When Ge substituting for Ga (site 2 of 6) in Ga6As5Bi (Cm) (1 in 18) is calculated with PBE (remark: doubtful), the substitutional energy is 0.87 eV. We ran PBEsol on the TiCoNiSi₂ (100) surface (I4̄m2) (d_slab = 3.6 Å) and found that its electron work function is 4.39 eV. We ran PET-OMat-S+D3(BJ) (machine-learned potential) on a neutral Si-on-Ge antisite defect in GeSi₂N₄ (P2₁/m) (28-atom supercell, elemental reference states) and found that its formation enthalpy is -2.47 eV. When the CaPbF₄ (010) surface (P2₁/m) (d_slab = 7.5 Å) is calculated with PBEsol, the ionization potential (IP) is 6.66 eV. When ordered PdGe₀.₅Si₀.₅ (Pmc2₁) is calculated with MACE-MPA-0 (machine-learned potential), the lowest q = 0 optical phonon frequency ν_opt (minus sign if imaginary) is 78.52 cm⁻¹. When a neutral As-on-P antisite defect (site 3 of 3) in ordered TaMoAs₀.₅P₁.₅ (Cm) (24-atom supercell, elemental reference states) is calculated with r2SCAN, the formation enthalpy is 0.78 eV. When ordered In₀.₅AlGa₀.₅O₃ (R3) is calculated with PBE0@PBE, the computed energy band gap is 5.23 eV. We ran LDA (VWN) on ordered Al₀.₂₅Ga₀.₇₅N (P4̄3m) (remark: doubtful: it includes the strain energy of another functional's geometry) and found that its alloy formation enthalpy from the F4̄3m parent compounds GaN and AlN is 1.089 meV per atom.